Calculated properties

Compound, Space group, Case, Functional, Remark, Substitution energy E_sub [eV]
monoclinic Ag2Ga2SeTe3, "C2, monoclinic", "P at the Te position (P_Te) (site 2 of 2), 1 out of 12", optB86b-vdW, doubtful: it includes the strain energy of another functional's geometry, 0.7
L12 Ni3Si, -, "Cu at the Ni position (Cu_Ni), 1 out of 24", PET-OMat-S (machine-learned potential), -, 0.4
tetragonal Al2NbNi, "P4/mmm, tetragonal", "Si at the Al position (Si_Al), 1 out of 16", HSE06, -, 0.2
tetragonal Ge3PdSr, "I4mm, tetragonal", "Cu at the Pd position (Cu_Pd), 1 out of 5", r2SCAN, -, 1.1
monoclinic Cd2Mg3Se8Zn3, "Pm, monoclinic", "Al at the Zn position (Al_Zn) (site 2 of 3), 1 out of 6", r2SCAN+D3(BJ)-ATM, doubtful, 1.1
2H-NbSe2, P63/mmc, "Pt substituting for Nb, 1 in 8", r2SCAN-L, doubtful: it includes the strain energy of another functional's geometry, 2.0
LaAuSb, P63/mmc, "Pb substituting for Sb, 1 in 12", PET-OMat-S (machine-learned potential), -, 0.8
V2MoMn, Fm-3m, "Zn substituting for Mn, 1 in 8", PET-OMat-S (machine-learned potential), -, 0.8
wolframite-type MgO4W, -, "Y at the W position (Y_W), 1 out of 8", r2SCAN+rVV10, doubtful: it includes the strain energy of another functional's geometry, 4.4
monoclinic HfO8Sn3, "Cm, monoclinic", "Sb at the Sn position (Sb_Sn) (site 1 of 3), 1 out of 9", r2SCAN, doubtful, 2.1
2H-BaNiO3, P63/mmc, "Zn substituting for Ni, 1 in 6", PBEsol, -, 1.6
D022 Al3Ta, -, "Sb at the Ta position (Sb_Ta), 1 out of 9", OFR2, doubtful: it includes the strain energy of another functional's geometry, 4.4